DFT results

* monoclinic In2Ge2O7, +2.4% uniaxial strain along [001]: PBE+D3 reciprocal of the direction-averaged inverse hole effective mass 1.397 m0
* Zn2GaAl3O8 in Cm, -4.5% biaxial strain in the (010) plane: PBE+D4 (remark: doubtful) reciprocal of the direction-averaged inverse hole effective mass 1.640 m0